Calculated properties

When an O atom (bonded to 1 Ga and 3 Zn; 2.59 Å from the defect) at an O vacancy (charge +2; the missing O was bonded to 2 Ga and 1 Zn; nearest metals Ga at 1.6 Å, Zn at 1.9 Å, Zn at 2.5 Å, Ga at 2.8 Å and Zn at 3.1 Å) in glassy InGaZnO4 is calculated with HSE06 on r²SCAN geometries (remark: such values missed their lab check; a learned potential made the glass; includes a lasting rearrangement of the glass), the C_Q(¹⁷O) is 1.94 MHz.